Task: estimate the DFT-r2SCAN result for MoRe3Co2P3 (space group Amm2, No. 38) (without spin polarization).
Answer: density 12.79 g/cc, E_coh 5.62 eV atom⁻¹ and electronic density of states at the Fermi level N(EF) 0.489 per eV per atom

Task: estimate the DFT-r2SCAN result for magnesium nickel hydride (space group C2/m, No. 12).
Answer: ΔEf -0.3 eV atom⁻¹

Q: What does DFT-r2SCAN give for CaGeSi3 (space group R3m, No. 160)?
A: The mean atomic volume is 22 Å³ per atom.

Task: estimate the DFT-r2SCAN result for Mn2AsF (space group P-6m2, No. 187).
Answer: maximum spin polarization of the current over all directions 0.0 %, largest altermagnetic splitting between spin-up and spin-down bands 0.15 eV and energy gain of the most stable altermagnetic configuration over the lowest non-altermagnetic one 6.4 meV per magnetic atom

Task: estimate the r2SCAN+rVV10 result for silver indium selenide (space group Pna21, No. 33).
Answer: B0 53 GPa
As measured, AgInSe2 (chalcopyrite, I-42d) has a bulk modulus of 42 GPa.

Q: What does r2SCAN+rVV10 give for CaAl2Se4 (space group Cccm, No. 66)?
A: The density is 3.90 g/cc, the E_compound − E_competing phases is 6 meV atom⁻¹ and the E_coh is 4.32 eV atom⁻¹.

Task: estimate the r2SCAN+rVV10 result for AgCdUCl6 (space group P-1, No. 2).
Answer: magnetic moment 0.3 μB per atom

Task: estimate the DFT-HSE06 result for NaNbO2 (space group P63/mmc, No. 194).
Answer: ΔEf -2.3 eV atom⁻¹

Q: What does r2SCAN+D3 give for BiAuSCl2 (space group Cmcm, No. 63)?
A: The calculated smallest direct band-gap energy Eg,dir is 1.60 eV.

Q: What does r2SCAN+U fit to orders, Monte Carlo give for HeCoF3 (space group I41/a)?
A: The antiferromagnetic ordering temperature T_N by total-energy mapping is 101 K.

Q: What does DFT-r2SCAN give for CsZn3ScSe5 (space group R3m, No. 160)?
A: The mean atomic volume is 25 Å³ per atom.

Task: estimate the r2SCAN+U result for MgFeO2 (space group C2/m, No. 12).
Answer: ΔEf -2.2 eV atom⁻¹